Calculations on Ag2ZnCl4 (silver zinc chloride) [Aem2] with r²SCAN (remark: doubtful: it includes the strain energy of another functional's geometry) yield a formation energy of -0.88 eV per atom.

Calculations on AlCo2Rh2Ti2Zn [Pmmm] with GGA-PBEsol yield a mean atomic volume of 12.8 Å3/atom.

With r²SCAN, we obtain for C15 Al2U a net magnetization of 0.98 μ_B/atom.

With PBEsol+D3, we obtain for Li2BeSiTe4 [P1] (+4.5% biaxial strain in the (001) plane, other dimensions held) a calculated band gap E_g of 0.61 eV.

With GGA-PBEsol, we obtain for Mn4Co3Pd intermetallic [P4/mmm] a second-order elastic constant C44 of 122.1 GPa, a Hill-averaged Poisson ratio of 0.287, a polycrystalline longitudinal sound velocity of 6.138 km s⁻¹, a polycrystalline transverse sound velocity of 3.354 km s⁻¹ and a Debye characteristic temperature from elastic data of 487.1 K.

Calculations on NaNbS2 (sodium niobium sulfide) [P-6m2] with HSE yield a calculated min. direct gap of 1.841 eV.

With HSE, we obtain for Hf2Ni2AlAs (hafnium nickel aluminum arsenide) [I-42d] (uniaxial [001] strain of +2%) an a-axis length of 5.808 Å, a unit-cell edge length c of 11.98 Å, a mass per unit volume of 9.473 g cm⁻³, a mean distance to the closest neighbouring atom of 2.531 Å, a shortest As–neighbor distance in the first coordination shell of 2.523 Å and a maximum first-shell bond length around arsenic of 2.523 Å.

With HSE, we obtain for Sc4AuAg2Cd [R-3m] (+3% uniaxial strain along [0001], other dimensions held) a DOS within ~0.2 eV of E_F of 0.558 states/eV per atom.

With HSE, we obtain for TaRu4Al3 intermetallic [P4/mmm] a formation energy of -0.93 eV per atom.

With LDA, we obtain for ZrCoNiCu intermetallic [Pmmm] a calculated band gap E_g of 0.00 eV.

With PET-MAD-S 1.6 (machine-learned potential), we obtain for Cd3HgSe4 (cadmium mercury selenide) [Pm] ((100) plane strained biaxially by -3.6%, remaining dimensions unchanged) a strain-induced change in total energy of 27.28 meV per atom and a mean biaxial stress (tension positive) of -4.473 GPa.

Calculations on CsSrH3 (cesium strontium hydride) [Pm-3m] with r²SCAN yield a formation energy of -0.48 eV per atom.